Q: What does r2SCAN give for PdCs<sub>2</sub>TeO<sub>5</sub> (C2/m, No. 12)?
A: The density is 5.89 g cm⁻³, the formation energy ΔE<sub>cp</sub> relative to the most competing phases is 39 meV atom⁻¹ and the cohesive energy (E<sub>coh</sub>) is 3.72 eV per atom.

Q: What does r2SCAN+U+rVV10 give for Tl3MoCl5 (Aem2)?
A: The formation energy ΔE<sub>cp</sub> relative to the most competing phases is 74 meV atom⁻¹.

Q: What does r2SCAN give for ReVB (Ima2, No. 46)?
A: The elastic shear modulus is 181 GPa and the modulus of elasticity in tension is 459 GPa.

Q: What does r2SCAN give for orthorhombic perovskite CuNdO<sub>3</sub> (remark: 4f moments left out)?
A: The magnetic moment is 0.00 μB/atom.

Task: estimate the r2SCAN result for Mn<sub>2</sub>MgSbO<sub>6</sub> (P1, No. 1).
Answer: magnetic moment 0.10 μB/atom

Q: What does PBE give for Mg2NiMnO4 (magnesium nickel manganese oxide) (P4/mmm, No. 123)?
A: The cell volume per atom is 9.8 Å3/atom.

Task: estimate the r2SCAN result for BiCuSr (P6<sub>3</sub>/mmc, No. 194).
Answer: cell volume per atom 27.7 Å3/atom

Q: What does r2SCAN give for La<sub>2</sub>Ca<sub>3</sub>Si<sub>10</sub> (R-3m, No. 166)?
A: The magnetic moment is 0.00 μB/atom.